DFT results

Compound, Space group, System, Theory, Computed VBM–CBM gap [eV]
La₃FeC₃, No. 63, "(110) surface plane, 13.4 Å thick film", HSE03, 0.00
BaN3Cl, P21/m, "(010) surface, 6.7 Å film", HSE06, 5.30